Computed values

Compound  Space group  Theory  Result
K2B4O5(OH)4·H2O  P-1  DFT-r2SCAN  net spin moment 0.0 μ_B/atom
SnCu8Sr7O16  Cm  r2SCAN+U  highest magnetic moment on any atom 0.47 μ_B; magnetisation μ0M 0.06 T; absolute value of the spin polarization at EF 100 %; energy change from FM to the most stable non-FM ordering -48.3 meV per magnetic atom
1T-niobium disulfide  -  r2SCAN+rVV10  volume 19 A^3/atom
Al2MgGeN4  I-42m  DFT-r2SCAN  volume 11 A^3/atom